Calculated properties

| crystal | symmetry | method | result |
|---|---|---|---|
| zinc-blende MgSe | F-43m | r²SCAN+rVV10 | electrons' distance to the next band at their edge 4.47 eV; holes' least distance to the next band, among the states near their edge 0.00 eV; hole mass in the lightest direction 1.29 mₑ; hole mass in the heaviest direction 1.29 mₑ; distance from the holes' edge to the other spin's 0.00 eV; holes' distance to the next band at their edge 0.00 eV |
| Al2TeS5 | P1 | an optimally tuned hybrid (PBE-based, with a spin-orbit correction) | computed excess of the least direct gap over the band gap, by the optimally tuned hybrid 0.19 eV |
| SnAc2I2 | R-3m, No. 166 | HSE | computed band gap 0.78 eV |
| SnCu2Te3(100) slab | Imm2, No. 44 | r²SCAN+rVV10 | surface energy 0.49 J/m² |